Computed values

| Compound | Space group | Functional | Reflectance at a wavelength of 450 nm [%] | Reflectance at a wavelength of 550 nm [%] | Reflectance at a wavelength of 633 nm [%] | Reflectance at a wavelength of 650 nm [%] |
|---|---|---|---|---|---|---|
| GaIn2Mg8 | C2/m, #12 | r²SCAN | 86 | 86 | 86 | 86 |
| Ag3La2Pt | Pmm2, #25 | r²SCAN | 42 | 48 | 53 | 55 |
| Y8Rh3Pt2 | Cmmm | r²SCAN | 37 | 50 | 54 | 55 |
| Cu3Ga2Pd4 | P-3m1, #164 | r²SCAN | 50 | 59 | 66 | 67 |
| Al4AuPt3Y2 | P-4m2, #115 | r²SCAN | 53 | 62 | 63 | 64 |
| CuPd2Rh | P4/mmm, #123 | r²SCAN | 65 | 70 | 73 | 73 |
| Cu5Pt2 | C2/c, #15 | r²SCAN | 57 | 63 | 67 | 67 |
| Al3BaGa4 | P4/mmm, #123 | r²SCAN | 66 | 66 | 65 | 64 |
| MgPrSn | I4/mmm, #139 | r²SCAN | 44 | 44 | 44 | 44 |
| LaSi4Sr2 | Immm, #71 | r²SCAN | 40 | 31 | 34 | 36 |
| Y2Ni3AgGe4 | P-4m2 | r²SCAN | 44 | 43 | 50 | 52 |
| GeInNi | F-43m, #216 | r²SCAN | 69 | 60 | 47 | 47 |
| Ge2NiPdY | I-4m2, #119 | r²SCAN | 45 | 40 | 44 | 46 |
| ZrPtCu | I4mm | r²SCAN | 39 | 46 | 46 | 46 |
| RhSZr3 | Cmcm, #63 | r²SCAN | 42 | 54 | 56 | 57 |
| CSe3Y4 | Cmmm, #65 | r²SCAN | 22 | 24 | 24 | 25 |
| DyNiGa | Pnma | r²SCAN | 47 | 54 | 56 | 56 |
| GaIn2Mg5 | I4/mmm, #139 | r²SCAN | 84 | 84 | 84 | 83 |
| Ta4InSnC2 | P-6m2 | r²SCAN | 43 | 46 | 50 | 53 |
| LaMg2Zn | F-43m | r²SCAN | 69 | 63 | 59 | 59 |
| AgIn2Y3 | P-3m1, #164 | r²SCAN | 52 | 52 | 54 | 54 |
| AgRh2Zr2 | P4/mbm, #127 | r²SCAN | 47 | 46 | 49 | 49 |
| CuRuTi4 | P4/mmm, #123 | r²SCAN | 56 | 57 | 58 | 58 |
| La6Ir2Pt | P-31m | r²SCAN | 33 | 48 | 57 | 58 |